Computed values

Formula	Symmetry	System	Functional	Remark	Computed width of the largest electronic gap close to EF [eV]	Computed E_LUMO − E_HOMO [eV]
trigonal ScGa2N3	P3m1	neutral missing Ga atom (VGa) (site 2 of 4), 48-atom cell	HSEsol	doubtful: the step to a band edge, which was taken from another method's bands, may not hold here	1.154	1.154